formula	symmetry	system	method	result
InTe	Fm-3m	Ta substituting for In, 1 in 16	PBEsol	energy of substitution 0.94 eV
Y3Ni2Si2	Immm	(100) face, d_slab = 8.0 Å	r2SCAN	specific surface energy 1.60 J/m2
LaY2Pd9	P4/mmm	Lu substituting for Y, 1 in 4	r2SCAN	electronic DOS in a window of about ±0.4 eV centered on the Fermi energy 0.412 states/eV per atom
ScSiSe3	R-3	sheet, 4 layers	HSE12	calculated E_g^dir 2.474 eV; orientationally averaged effective hole mass (harmonic average) 3.234 m_e